First-principles data

At the r²SCAN level, Ca₃SbBr₃ in Pm3̄m shows a lattice constant a of 6.102 Å.
At the r²SCAN level, Zn substituting for In in CuAu-ordered CuInS2 in P-4m2 (1 in 8) shows a lattice constant a of 3.903 Å, a lattice constant c of 5.475 Å, a mean distance from the doped site to its 4 nearest neighbours of 2.347 Å and a change in volume per atom of -1.720 %.
According to r²SCAN, Fe substituting for Al in chalcopyrite AgAlSe2 in I-42d (1 in 8) has a lattice constant a of 5.994 Å, a lattice constant c of 10.96 Å, a mean distance from the doped site to its 4 nearest neighbours of 2.400 Å and a change in volume per atom of -0.033 %.
At the r²SCAN level, C substituting for N (next to 3 Ga and 3 Sc) in Sc2GaAl2N5 in R-3m (5% C) shows a lattice constant a of 3.036 Å, a lattice constant c of 36.83 Å, a mean distance from the doped site to its 6 nearest neighbours of 2.159 Å and a change in volume per atom of 0.710 %.
At the r²SCAN level, In replacing Ga (InGa) in ordered Ga₀.₅Al₀.₅P in R3̄m (1/8 substitution) shows a lattice constant a of 3.872 Å, a lattice constant c of 39.01 Å, a mean distance from the doped site to its 4 nearest neighbours of 2.525 Å and a change in volume per atom of 1.597 %.
At the GGA-PBEsol level, Pb₃CdSn₂Te₆ in Pm shows a lattice constant a of 6.340 Å, a lattice constant b of 6.337 Å and a lattice constant c of 9.972 Å.
At the r2SCAN+rVV10 level, Au substituting for B (site 1 of 2) in BN in P-6m2 (12.5% Au) shows a lattice constant a of 2.529 Å, a lattice constant c of 6.909 Å and a mean distance from the doped site to its 3 nearest neighbours of 2.160 Å.
According to r²SCAN, In replacing Al (InAl) in Sr₂Pd₄Zn₃Al in P4̄m2 (1/4 substitution) has a lattice constant a of 4.339 Å, a lattice constant c of 10.55 Å, a mean distance from the doped site to its 4 nearest neighbours of 2.695 Å and a change in volume per atom of 0.971 %.
According to r²SCAN, Mn replacing In (MnIn) (site 1 of 2) in bixbyite indium sesquioxide (1/16 substitution) has a lattice constant a of 10.12 Å, a mean distance from the doped site to its 6 nearest neighbours of 2.066 Å and a change in volume per atom of -1.275 %.
According to HSE, Sc replacing Ba (ScBa) in tetragonal barium dioxide in I4/mmm (12.5% Sc doping) has a lattice constant a of 3.763 Å, a lattice constant c of 6.921 Å, a mean distance from the doped site to its 10 nearest neighbours of 2.543 Å and a change in volume per atom of -1.331 %.
According to r²SCAN, substitutional potassium on the rubidium site (site 1 of 2) in hexagonal Mo<sub>3</sub>Rb<sub>2</sub>As<sub>3</sub> in No. 187 (on 1 of 8 sublattice sites) has a lattice constant a of 10.47 Å, a lattice constant c of 4.444 Å, a mean distance from the doped site to its 6 nearest neighbours of 3.721 Å and a change in volume per atom of -0.534 %.
At the r²SCAN level, Cl replacing O (ClO) (1-fold site) in a sheet of CuSO₄ (copper sulphate) (1/16 substitution) (remark: not the ground state) shows a lattice constant a of 4.496 Å, a lattice constant b of 7.294 Å, a height between the outermost atoms of 5.007 Å, a mean distance from the doped site to its nearest neighbour of 2.015 Å and a change in area per atom of 2.352 %.